Computed values

1. orthorhombic PtTa (No. 51): GGA-PBE density 18.93 g/cm³, energy above competing phases 17 meV/atom, cohesive energy 7.46 eV/atom, states at Fermi level 0.84 per eV per atom